{"formula": "near-interfacial V_O in an amorphous SiO2/InGaZnO4 bilayer, both layers amorphous", "case": "within a-SiO2, 4.1 Å beyond interface 1, first shell of 2 Si", "xc": "r²SCAN", "remark": "one site in one model; one charge is only metastable; not converged with the cell's size; the same calculation in HSE06 missed its lab check", "transition level above valence band of amorphous InGaZnO4 (+2/+1) [eV]": 2.31, "transition level above valence band of amorphous InGaZnO4 (+2/0) [eV]": 2.11, "transition level above valence band of amorphous InGaZnO4 (+1/0) [eV]": 1.91}
{"formula": "near-interfacial V_O in an amorphous Al2O3/InGaZnO4 bilayer, both layers amorphous", "case": "a-InGaZnO4 side, 5.1 Å from interface 1, local coordination 2 Ga + 2 Zn", "xc": "HISS", "remark": "one site in one model; one charge is only metastable; includes a wider rearrangement of the stack; not converged with the cell's size; a lower structure may be missing; the same calculation in HSE06 missed its lab check", "transition level above valence band of amorphous InGaZnO4 (+2/+1) [eV]": 4.81}